Computed values

Calculations on tetragonal AlNbO6Pb2 [P4/mmm, no. 123] with r²SCAN+rVV10 (remark: doubtful: it includes the strain energy of another functional's geometry) yield a ΔE_f of -2.43 eV/atom.

With r²SCAN, we obtain for NbTiSi2 [Amm2] a ρ of 5.442 g cm⁻³, an average nearest-neighbour interatomic distance of 2.480 angstrom, a cell length a of 3.664 angstrom, a lattice constant b of 3.490 angstrom, a c of 9.400 angstrom and a mean distance d_avg of the 7 nearest atoms from the Nb site of 2.641 angstrom.

With PET-OMat-S (machine-learned potential), we obtain for Ga4NP2Sb [Pmm2] a bulk modulus of 73 GPa.

With rVV10, we obtain for trigonal PtSSe3Sn [P3m1, no. 156] (remark: without LO-TO splitting) a highest optical phonon frequency at Γ of 283 1/cm.

With WC, we obtain for tetragonal Al2Ir2NiPt [P4mm, no. 99] a D(E) averaged from about 0.4 eV below to about 0.4 eV above E_F of 0.790 states/eV per atom.

With r²SCAN, we obtain for tetragonal Co2LiP2 [I4/mmm, no. 139] (in the MgCo2P2 lattice) an average nearest-neighbour interatomic distance of 2.323 angstrom and a mean distance d_avg of the 16 nearest atoms from the Li site of 2.891 angstrom.

With GGA-PBEsol, we obtain for rhombohedral CGe2Sn7 [R3m, no. 160] a D(E) averaged from about 0.2 eV below to about 0.2 eV above E_F of 0.196 states/eV per atom.

Calculations on TaTiSi [I4/mmm] with OFR2 yield a D(E) averaged from about 0.2 eV below to about 0.2 eV above E_F of 0.579 states/eV per atom.

With PBE0, we obtain for monoclinic As2CaO8Pt [C2/m, no. 12] (ε_biax = +2% in the (001) plane) a calculated E_g (direct) of 4.177 eV, an energy relative to the unstrained structure of 4.635 meV/atom and a half-trace of the in-plane stress tensor (compression negative) of 2.843 GPa.

With HSE06, we obtain for tetragonal MgScY2 [P4/mmm, no. 123] a bulk modulus of 44 GPa.

Calculations on rhombohedral Al5As3Bi2 [R3m, no. 160] (in the Al5As3Sb2 lattice) with MACE-MPA-0 (machine-learned potential) (remark: without LO-TO splitting) yield a highest optical phonon frequency at Γ of 376 1/cm.

With r²SCAN+D3(BJ), we obtain for monoclinic CaF8Y2 [C2/m, no. 12] a lowest ω_opt(Γ) (< 0 if imaginary) of 57.46 1/cm, an average high-frequency dielectric constant of 2.163 and a n_avg (long-wavelength limit, mean over directions) of 1.471.